Computed values

compound; case; method; remark; ²⁷Al isotropic hyperfine coupling constant [MHz]; axial hyperfine coupling constant b of ²⁷Al with A∥ = a + 2b [MHz]
α-Al₂O₃; Al vacancy defect, charge 0, spin 3/2, about C3 symmetry, nucleus: Al with 6 O at 1.76 to 2.08 Å, 1.94 Å from the atom with the most spin, mean of 3 alike; DD-PBE0 on HSE06 geometries; "the ground state is unsure; the isotropic part lacks core polarization"; -5.42; 0.48